Calculated properties

Within r2SCAN ΔSCF on r2SCAN+rVV10 geometries, a surface Hf atom (bonded to 4 O and 2 F, and to Cl of the adsorbate; 1.0 Å below the adsorbate-free surface's top heavy atom) beside intact adsorbed HfCl4 on (001) facet of monoclinic-phase HfO₂, fluorinated to 7.6 bridging F per nm² (adsorbed at a surface density of 0.95 × 10¹⁴ per cm²) (remark: its lab check passed, but had no case like this; one of several forms of this termination; the surface is metastable, as it has a lower form; less sure for a transition metal in a compound) is found to have a Hf 4f7/2 core-level shift with respect to the substrate line of 0.05 eV, a Hf 4f7/2 CLS in the initial-state approximation, relative to the substrate peak of -0.16 eV and a final-state contribution to the Hf 4f7/2 core-level shift relative to the substrate peak of 0.21 eV.